Computed values

Calculations on the protonolysis reaction MoF6 + HN(CH3)2 → Mo(N(CH3)2)F5 + HF in the gas phase with transition-state theory with Eckart tunneling on CCSD(T)//ωB97X-D3(BJ) (remark: the same calculation in ωB97M-V missed its lab check on rates; its basis overbinds saddles with such heavy atoms, so the barrier is probably too low) yield a log10 of the bimolecular rate constant in cm³/(molecule·s) at 100 °C (high-pressure limit) of -20.1, a log10 of the bimolecular rate constant in cm³/(molecule·s) at 200 °C (high-pressure limit) of -18.9, a log10 of the bimolecular rate constant in cm³/(molecule·s) at 300 °C (high-pressure limit) of -18.1 and a log10 of the bimolecular rate constant in cm³/(molecule·s) at 400 °C (high-pressure limit) of -17.5.

With LAK on r²SCAN geometries, we obtain for a Ga atom (bonded to 5 O; 3.20 Å from the defect) at interstitial H (charge -1; as H on metal; nearest metals Zn at 1.6 Å, Ga at 1.8 Å, In at 3.1 Å, Ga at 3.2 Å and Ga at 3.2 Å) in amorphous oxide with a metal composition of In:Ga:Zn = 1:2:1 (remark: such values missed their lab check; a learned potential made the glass; usually not the lowest form at this charge) a quadrupole interaction constant C_Q of the ⁷¹Ga nucleus of 13.3 MHz.

With HSE06 on r²SCAN geometries, we obtain for an O vacancy (charge +1; the missing O was bonded to 3 In; nearest metals In at 1.9 Å, In at 2.0 Å, In at 2.6 Å, Ga at 2.9 Å and In at 3.1 Å) in amorphous InGaZnO4 of low density (5.53 g/cm³) (remark: not checked against measurements; a learned potential made the glass; this form is never the stable one in HSE06) a square root of the second central moment of the full EPR spectrum due to In, Ga and H hyperfine interactions of 300.4 mT, a square root of the second central moment of the full EPR spectrum due to In, Ga and H hyperfine interactions without the nucleus contributing most of 158.0 mT and a spin participation number divided by the number of atoms in the cell (N ≈ 170) of 0.046.

Calculations on a N(O)-H(i) pair in orthorhombic disilicon dinitride oxide (Si2N2O) (space group Cmc21) (charge +1, spin 1/2, about Cs symmetry, nucleus: Si with 4 N at 1.70 to 1.78 Å, 1.78 Å from the atom with the most spin, mean of 2 alike) with HSE06 (remark: the isotropic part lacks core polarization) yield a ²⁹Si HFC A_xx (principal value of smallest magnitude) of 26.9 MHz, a ²⁹Si hyperfine parameter A_2 (principal values ordered by magnitude) of 28.0 MHz and a ²⁹Si A-tensor eigenvalue of greatest magnitude of 28.6 MHz.

Calculations on an O atom (bonded to 2 In and 2 Ga; 3.93 Å from the defect) at an O vacancy (charge +2; the missing O was bonded to 2 Ga and 1 Zn; nearest metals Ga at 2.3 Å, Zn at 2.7 Å, Ga at 3.2 Å, Ga at 3.4 Å and Zn at 3.5 Å) in amorphous oxide with a metal composition of In:Ga:Zn = 1:3:2 with LAK on r²SCAN geometries (remark: such values missed their lab check; a learned potential made the glass) yield an oxygen-17 quadrupolar coupling C_Q of 2.73 MHz.

With LDA on r²SCAN+rVV10 geometries, we obtain for a short-circuited MoN(0001)/Hf0.5Zr0.5O2(001)/MoN(0001) capacitor with a polar Pca2_1 film and N-terminated electrodes (8-cation-plane slab with ordered cations, MoN in the NiAs structure epitaxially strained to the slab, atomically abrupt contacts, no domain walls, zero of polarization at cubic fluorite) (remark: not checked against measurements; the electrode is strained by up to 8.1%; an electrode reconstructed) an out-of-plane internal field E_int in the film (positive if parallel to the polarization) of 1.9 MV/cm.

With PBE0-D3(BJ) on r²SCAN+rVV10 geometries, we obtain for one H2O molecule in Ta2O5 in the amorphous state (diffusion bottleneck of a single cell, in an Ta6O6 ring, centered 2.34 Å from the closest atom of the guest-free glass, closest contact d(H–O) = 1.69 Å) (remark: not checked against measurements; a learned potential made the glass; for the intact gas, which may also react with the glass) a gas permeation barrier, taken as the maximum insertion energy along the easiest path through the glass with respect to the free gas of -0.02 eV and an activation energy for diffusion, from the most stable site to the top of the easiest path through the glass of 1.25 eV.

With HSE06 on r²SCAN geometries, we obtain for an H atom (neighbours Ga at 1.56 Å (which has 3 O), Ga at 2.12 Å (4 O); nearest O at 2.34 and 2.35 Å) at interstitial H (charge -1; as H on metal; nearest metals Ga at 1.6 Å, Ga at 2.1 Å, Ga at 3.1 Å, In at 3.2 Å and In at 3.2 Å) in amorphous In-Ga-Zn oxide (In:Ga:Zn = 3:1:1) (remark: such values missed their lab check, which had only other elements; a learned potential made the glass; usually not the lowest form at this charge) a ²H QCC (C_Q) of 0.084 MHz and a quadrupolar asymmetry of 0.12.

With harmonic transition-state theory on rev-vdW-DF2, we obtain for the reaction C2H5* → C2H4* + H* on Sc/Si-terminated ScSi(010) (axes c < a < b) (remark: this method missed its lab check on barriers) a log₁₀ of the forward rate constant k_f (s⁻¹) at 200 °C of 5.3, a log₁₀ of the forward rate constant k_f (s⁻¹) at 300 °C of 6.7, a log₁₀ of the forward rate constant k_f (s⁻¹) at 400 °C of 7.7 and a log10 of the site-normalized backward rate constant in s⁻¹ at unit coverages, 300 °C of 8.8.

With ωB97X-D3(BJ), we obtain for gaseous SiCl2(OSiMe3)⁻ (singlet, anion of: dichloro(trimethylsiloxo)silicon) a net atomic charge on the central Si from Hirshfeld population analysis of 0.03 e, a lowest Hirshfeld partial charge on any Cl atom of -0.32 e, a maximum Hirshfeld partial charge among the Cl atoms of -0.31 e and a Hirshfeld charge on the trimethylsiloxo ligand of -0.40 e.

With RPBE//rev-vdW-DF2, we obtain for CCCC(ads) → 2 C2(ads) on TaSi2(10-12) with Si termination (remark: not checked against measurements) a reaction energy with each species adsorbed separately of 0.87 eV.

Calculations on gaseous FeCp (name: (cyclopentadienyl)iron) with ωB97M-V//ωB97X-D3(BJ) (remark: a ground state's spin is unsure) yield a Fe 4s character of the vertically ionized orbital of 87 %, a vacated-MO fraction outside the free atoms' occupied AO shells (vertical ionization) of 9 % and a hole-orbital RMS radius (vertical ionisation) of 1.8 Å.

With r²SCAN, we obtain for Nb on Si's site in diamond cubic Si (space group Fd-3m) (charge +1, Nb relaxed off the site) an off-centre shift of niobium relative to the lattice site of 0.87 Å.

With RPBE ΔSCF on r²SCAN+rVV10 geometries, we obtain for a C atom (bonded to H, C and N, and to Co of the surface; one of 2 alike) of intact adsorbed pyrrole on clean (0001) surface of cobalt (at a coverage of 1.19/nm²) (remark: not checked against measurements) a core-level C 1s binding-energy shift (relative to C bonded to H, N and C in gaseous pyrrole, after adding the adsorbate-free surface's work function) of -0.57 eV.

With rev-vdW-DF2 on r²SCAN+rVV10 geometries, we obtain for the reaction Si-CH3 + H2 → Si-H + CH4 of one molecule with one Si-CH3 bond in amorphous carbon-doped silicon oxide (SiCOH) with a methyl/Si molar ratio of one third (represented by Si30C10O55H30) (1.84 Å bond selected for a low-energy activated complex, first shell of 3 O and 1 C for the attacked Si, 3 H and 1 Si for the leaving C, Si–C–neighbor angles 109°, 110°, 115°) (remark: barely checked against measurements; the glass is a bond-switching model; other bonds change too; probably about 0.2 eV too low, to judge by coupled cluster on molecules) a TS energy (relative to the isolated molecule and bare glass) of 2.83 eV and a ΔE‡ relative to the molecule's lowest minimum beside the bond of 2.92 eV.

Calculations on the second transition state in the aqueous cleavage of the Si-H bond of Si(SiH3)(PH2)(OH)-H (a cluster model of silicon with phosphorus) by OH⁻ (3 further explicit waters, etchant at 1 mol/L, associative path; at this point: Si-H breaks) with ωB97M-V/SMD//B3LYP-D4 yield a bond order (Wiberg) of the Si–H linkage to the departing fragment of 0.21, an IAO partial charge of the central Si of 1.15 e and a leaving H atom charge (IAO) of -0.43 e.

Calculations on the dissociation of Al(CH3CH(CH2)CH3)(CH3)* into Al(CH3)* and CH3CH(CH2)CH3* on Al-terminated Al3Ti(110) with harmonic transition-state theory on r²SCAN+rVV10//rev-vdW-DF2 (remark: the same calculation in rev-vdW-DF2 missed its lab check on barriers; no saddle, as the path falls straight to the products) yield a log₁₀ of the forward rate constant k_f (s⁻¹) at 200 °C of 12.9, a log₁₀ of the forward rate constant k_f (s⁻¹) at 300 °C of 12.8, a log₁₀ of the forward rate constant k_f (s⁻¹) at 400 °C of 12.8 and a log10 of the site-normalized backward rate constant in s⁻¹ at unit coverages, 300 °C of 12.2.

Calculations on the dissociation step *Rh(CH2CHCH2)(CO) → *Rh(CO) + *CH2CHCH2 on the (111) facet of Rh with harmonic transition-state theory on rev-vdW-DF2 (remark: this method missed its lab check on barriers; DFT didn't follow the whole path) yield a log₁₀ of the forward rate constant k_f (s⁻¹) at 200 °C of 10.9, a log₁₀ of the forward rate constant k_f (s⁻¹) at 300 °C of 11.1, a log₁₀ of the forward rate constant k_f (s⁻¹) at 400 °C of 11.3 and a log10 of the site-normalized backward rate constant in s⁻¹ at unit coverages, 300 °C of 11.9.

With r²SCAN+rVV10 on rescaled r²SCAN geometries, we obtain for Cl hopping between interstitial positions in cubic Al1 Os1 (space group Pm-3m) (remark: not checked against measurements; the small cell strains the saddle, raising its energy; the barrier differs much at the rougher settings that chose the path) a classical energy barrier to three-dimensional migration (no ZPE) of 1.07 eV and a migration energy E_m for three-dimensional diffusion including r2SCAN ZPE of 1.06 eV.

With ωB97M-V//ωB97X-D3(BJ), we obtain for gaseous TiF4(OMe2) (name: (dimethyl ether)tetrafluorotitanium) an adiabatic minus vertical energy of the cation (relaxed cation is a loose complex of fragments) of -1.16 eV and a change in anion energy upon geometry optimization from the neutral structure of -0.92 eV.

With harmonic transition-state theory on RPBE//rev-vdW-DF2, we obtain for the reaction Al(CH3)2Cl* + ScI3* → Al(CH3)2ClI* + ScI2* on Al/Sc-terminated Al3Sc(111) (remark: only an estimate, as no saddle converged) a log10 of the forward reaction rate per site in s⁻¹ at unit coverages and 200 °C of -4.4, a log10 of the forward reaction rate per site in s⁻¹ at unit coverages and 300 °C of -1.6, a log10 of the forward reaction rate per site in s⁻¹ at unit coverages and 400 °C of 0.5 and a log10 of the site-normalized backward rate constant in s⁻¹ at unit coverages, 300 °C of 5.9.

With r²SCAN-D4//ωB97X-D3(BJ), we obtain for the gas-phase dissociative ionization e⁻ + ZnMe(NHtBu) → Zn(NHtBu)⁺ + CH3 + 2 e⁻ (remark: not checked against measurements) a 0 K thermochemical threshold energy of 10.40 eV.

With r²SCAN-D4/SMD//B3LYP-D4, we obtain for aqueous Si–N cleavage of the Si(NH2)2F-NHSiH3 cluster model of SiN_x with water as the reactant and H3PO4 as the promoter (associative pathway, 3 additional explicit waters, etchant concentration 1 mol/L) (remark: this method missed its lab check; probably overstates the barrier, as another protonated group would leave first; ωB97M-V's Si-N barriers are far below those from measured etch rates) a maximum Gibbs energy rise from the reactants or any on- or off-path minimum to a later transition state at 25 °C of 93.2 kJ mol⁻¹ and a common logarithm of the transition-state theory (TST) rate per bond per second in 1 molar etchant at 25 °C of -3.5.

With HSE06, we obtain for the H interstitial near the interface between HfO2/SiO2 and Si0.75Ge0.25(001) strained to Si (6.6 Å into the Si0.75Ge0.25 from interface 4, the lower (001) face of Si0.75Ge0.25 against SiO2, bonded to 2 Si at charge +1, bonded to 1 Si at charge -1, Fermi level at the VBM of Si0.75Ge0.25, against H2 molecules) (remark: one site in one model; not checked against measurements) a formation energy, charge state +1 of 1.07 eV, a formation energy, charge state 0 of 1.71 eV and a formation energy, charge state -1 of 2.07 eV.

Calculations on a free-standing (001) slab of monoclinic (P21/c) ZrO2 with 8 cation layers (relaxed in-plane lattice parameters, as-cut surface areas, clean surfaces) with r²SCAN+rVV10 (remark: not checked against measurements) yield an average net cation charge from Bader analysis in cation layer 1 from the surface, mean of both surfaces of 2.61 e, an average net cation charge from Bader analysis in cation layer 2 from the surface, mean of both surfaces of 2.67 e, an average net cation charge from Bader analysis in cation layer 3 from the surface, mean of both surfaces of 2.67 e and an average net cation charge from Bader analysis in cation layer 4 from the surface, mean of both surfaces of 2.67 e.

Calculations on the aqueous cleavage of the Si-O bond of Si(NHSiH3)2(OH)-OSiH3 (a cluster model of silicon oxynitride) by H3PO4 (3 further explicit waters, etchant at 1 mol/L, associative path) with PBE0-D3(BJ)/SMD//B3LYP-D4 (remark: this method missed its lab check) yield a Gibbs free energy change for forming the third intermediate (adduct) from the isolated reactants at 25 °C of 22.8 kJ mol⁻¹, a free energy of TS4 (2 hydrogen transfers) relative to the isolated reactants at 25 °C of 29.2 kJ mol⁻¹, a relative Gibbs energy of intermediate 4 (adduct, 25 °C, separated reactants taken as zero) of 11.6 kJ mol⁻¹, a Gibbs energy of the fifth transition state relative to the separated reactants (Si-O breaks and H transfer, 25 °C) of 63.9 kJ/mol and a relative Gibbs energy of the post-reaction complex (25 °C, separated reactants as zero) of 25.2 kJ mol⁻¹.

With PBE0-D3(BJ)//ωB97X-D3(BJ), we obtain for the gas-phase dissociative ionization e⁻ + 1,2,4,5-C6H2F4 → C6HF4⁺ (SMILES Fc1[c]c(F)c(F)cc1F) + H + 2 e⁻ (parent molecule: 1,2,4,5-tetrafluorobenzene) (remark: a ground state's spin is unsure) a 0 K thermochemical threshold energy of 14.15 eV.

With LAK ΔSCF on r²SCAN geometries, we obtain for an O atom (neighbours In at 2.08 Å (which has 6 O), In at 2.10 Å (5 O), In at 2.14 Å (5 O); 2.88 Å from the defect) at an O vacancy (charge 0; the missing O was bonded to 3 In; nearest metals In at 1.6 Å, In at 2.0 Å, In at 2.3 Å, In at 3.6 Å and In at 3.6 Å) in a-In-Zn-O (cation ratio In:Zn = 2:1) (remark: not checked against measurements; a learned potential made the glass; it may ionize in a larger cell) an oxygen 1s core-level binding energy minus its mean value in the film without defects of -0.20 eV.

Calculations on the gas-phase dissociative electron attachment e⁻ + GeH3(SiMe3) → GeH2(SiMe3)⁻ + H with B2GP-PLYP-D3(BJ)//ωB97X-D3(BJ) (remark: not checked against measurements) yield a 0 K thermochemical threshold energy of 1.75 eV.

With r²SCAN, we obtain for wurtzite GaN with Mg on 8.33% of the cation sites and O on 8.33% of the anion sites (stress-free, one Ga44Mg4N44O4 SQS, homogeneous ferroelectric reversal along the path through the layered-hexagonal nonpolar reference) (remark: not checked against measurements) a ferroelectric switching barrier of 419.1 meV per formula unit and a reaction energy of polarization switching, E_final − E_initial, without dopant rearrangement of 0.2 meV per formula unit.

With HSE06 ΔSCF on r²SCAN+rVV10 geometries, we obtain for a C atom (bonded to 4 C) of intact adsorbed tBuCOOH on dried amorphous SiO2, with strained, exposed Si and 1.4 free OH per nm² (coverage 0.69 per nm²) (remark: its lab check passed, but had no case like this; one small patch, and a learned potential made the glass; the surface is metastable, as it has a lower form; at best metastable, as a reacted form is lower) a C 1s core-electron binding energy (CEBE) from the adsorbate-free substrate's vacuum level on a scale anchored to one measured line of 292.16 eV.

With r²SCAN+rVV10, we obtain for one W adatom on 0.25 ML C/Ru(0001) (remark: this method missed its lab check on metal adatoms; the added element's arrangement is assumed; one such structure, met by chance) an atomic adsorption energy with respect to the isolated atom, once incorporated into or reconstructing the surface of -7.994 eV.